Computed values

compound & symmetry & system & method & remark & result \\
\hline
TlPdF$_{3}$ (thallium palladium fluoride) & Pm-3m & - & HSE06 & - & formation energy per atom -1.4 eV per atom \\
Ba-Mg-Au compound BaMgAu & P4/nmm & - & r²SCAN & - & cell length a 4.456 Å; cell length c 9.251 Å; density ρ 6.485 g/cm^3; mean distance to the closest neighbouring atom 3.004 Å \\
VSnIrS$_{6}$ (vanadium tin iridium sulfide) & Cm & - & r²SCAN+D3(BJ) & - & Ir-site bond length averaged over the 6 nearest neighbours 2.387 Å \\
Pd-Ni compound Pd$_{3}$Ni$_{4}$ & Imm2 & spin-polarized, FM & PBEsol & - & cell length a 2.637 Å; cell parameter along the b axis 3.522 Å; cell length c 18.59 Å; density ρ 10.65 g/cm^3; mean distance to the closest neighbouring atom 2.494 Å \\
Ta-Fe-Pt compound TaFePt$_{2}$ & I4/mmm & 120° spiral magnetic order & PBEsol & - & net magnetization 0.0 μB/atom \\
BaSrHfS$_{4}$ (barium strontium hafnium sulfide) & Cmmm & +1% (001) biaxial strain & BLYP & - & calculated minimum direct energy gap 0.732 eV \\
H4MnO2F2 & C2/m & on the lattice of H4CuO2F2 & r²SCAN+rVV10 & - & E$_{onset}$ (α = 10 μm⁻¹) 7.224 eV; optical reflectance for 589 nm light 4.552 %; n at 589 nm 1.542; extinction coefficient κ (λ = 589 nm) 0.000; n at 193 nm 1.716; extinction coefficient κ (λ = 193 nm) 0.077 \\
Cd$_{3}$Hg$_{2}$SSe$_{4}$ & R3m & -1% strain applied along the [0001] axis & PBEsol & - & V/N 28 A^3/atom \\
TlPtBiO$_{6}$ (thallium platinum bismuth oxide) & P312 & (10-10) biaxial strain, ε$_{∥}$ = +1.6%, ε$_{⊥}$ = 0 & r²SCAN & - & density of states within about 0.2 eV of the Fermi energy 0.182 states/eV per atom; strain energy per atom 5.288 meV/atom; half-trace of the in-plane stress tensor (compression negative) 4.182 GPa \\
Ti4CoNiAl5 & Pm & -2% biaxial strain in the (010) plane & HISS & - & calculated energy band gap 0.0 eV \\
Pd-Au-Ni-Sn compound Pd$_{4}$AuNiSn$_{4}$ & Pm & - & MACE-MPA-0 (machine-learned potential) & without LO-TO splitting & highest Γ-point phonon frequency 210 cm-1 \\
CdNiC$_{2}$O$_{6}$ & R-3 & - & HSE06 & doubtful: it includes the strain energy of another functional's geometry & formation energy per atom -1.5 eV per atom \\